aqueous [MoO2(H2PO4)2(H2O)2], distorted octahedral, singlet, ligand bound by 2 phosphoryl O, protonated at phosphoryl O ×4; ligand, in any protonation state: phosphate by ωB97M-V/SMD//B3LYP-D4 with no outer waters => orbital energy of the HOMO -11.290 eV, E(LUMO) (may correspond to a diffuse state) -0.545 eV, continuum-model energy of solvation -203.0 kJ mol⁻¹, dipole moment 16.90 D
[Cu(NH3)4(H2O)2]2+ in water, six-coordinate octahedral, total spin 1/2 by ωB97M-V/SMD//B3LYP-D4 with no outer waters => orbital energy of the HOMO -9.631 eV, E(LUMO) (may correspond to a diffuse state) -0.034 eV, continuum-model energy of solvation -829.8 kJ mol⁻¹, μ (center-of-mass origin) 2.56 D
SnCl(OH)4(H2O)⁻ (aq), octahedral, S = 0 by ωB97M-V/SMD//B3LYP-D4 with no outer waters => orbital energy of the HOMO -10.323 eV, E(LUMO) (may correspond to a diffuse state) 0.335 eV, continuum-model energy of solvation -319.9 kJ mol⁻¹, μ (center-of-mass origin) 6.44 D
[Fe(C2H3O2)(H2O)5]2+ in water, octahedral, sextet, ligand bound by 1 carboxyl O; ligand, in any protonation state: acetate by ωB97M-V/SMD//B3LYP-D4 with no outer waters => orbital energy of the HOMO -10.932 eV, E(LUMO) (may correspond to a diffuse state) -2.069 eV, continuum-model energy of solvation -954.7 kJ mol⁻¹, μ (center-of-mass origin) 16.63 D
[In(C2H3O3)(H2O)4]2+ in water, octahedral, singlet, ligand bound by 1 alcohol OH and 1 carboxyl O, protonated at coordinated alcohol O; ligand, in any protonation state: glycolate by ωB97M-V/SMD//B3LYP-D4 with no outer waters => orbital energy of the HOMO -10.601 eV, E(LUMO) (may correspond to a diffuse state) -0.102 eV, continuum-model energy of solvation -1087.4 kJ mol⁻¹, μ (center-of-mass origin) 21.71 D
[FeF(OH)(H2O)4] in water, octahedral coordination, spin multiplicity 5 by ωB97M-V/SMD//B3LYP-D4 with no outer waters => orbital energy of the HOMO -7.903 eV, E(LUMO) (may correspond to a diffuse state) 0.556 eV, continuum-model energy of solvation -182.9 kJ mol⁻¹, dipole moment 5.26 D
aqueous [Ni(C3H4N2)(OH)(H2O)4]⁺, octahedral, triplet, ligand bound by 1 ring N, protonated at ring N; ligand, in any protonation state: pyrazole by ωB97M-V/SMD//B3LYP-D4 with no outer waters => orbital energy of the HOMO -9.585 eV, E(LUMO) (may correspond to a diffuse state) 0.518 eV, continuum-model energy of solvation -295.2 kJ mol⁻¹, μ (center-of-mass origin) 6.44 D
aqueous C6H20N4²⁺, singlet, protonated at amine N ×2; ligand, in any protonation state: triethylenetetramine by ωB97M-V/SMD//B3LYP-D4 with no outer waters => orbital energy of the HOMO -9.415 eV, E(LUMO) (may correspond to a diffuse state) 1.081 eV, continuum-model energy of solvation -800.3 kJ mol⁻¹, μ (center-of-mass origin) 4.17 D
[Mn(C3H4N2)(OH)(H2O)4]⁺(aq), octahedral, sextet, ligand bound by 1 ring N, protonated at ring N; ligand, in any protonation state: pyrazole by ωB97M-V/SMD//B3LYP-D4 with no outer waters => orbital energy of the HOMO -8.633 eV, E(LUMO) (may correspond to a diffuse state) 0.452 eV, continuum-model energy of solvation -310.7 kJ mol⁻¹, μ (center-of-mass origin) 10.19 D
[LaCl2(H2O)7]⁺(aq), capped square antiprismatic, singlet by ωB97M-V/SMD//B3LYP-D4 with no outer waters => orbital energy of the HOMO -10.064 eV, E(LUMO) (may correspond to a diffuse state) 0.326 eV, continuum-model energy of solvation -383.6 kJ mol⁻¹, μ (center-of-mass origin) 5.72 D
Ce(SO4)2(OH)(H2O)3⁻ (aq), distorted dodecahedral, singlet, ligand bound by 4 sulfuryl O; ligand, in any protonation state: sulfate by ωB97M-V/SMD//B3LYP-D4 with no outer waters => orbital energy of the HOMO -10.220 eV, E(LUMO) (may correspond to a diffuse state) -1.560 eV, continuum-model energy of solvation -487.1 kJ mol⁻¹, μ (center-of-mass origin) 25.67 D
GeF3(OH)2⁻ (aq), singlet trigonal-bipyramidal complex by ωB97M-V/SMD//B3LYP-D4 with no outer waters => orbital energy of the HOMO -11.486 eV, E(LUMO) (may correspond to a diffuse state) 0.697 eV, continuum-model energy of solvation -253.1 kJ mol⁻¹, μ (center-of-mass origin) 4.01 D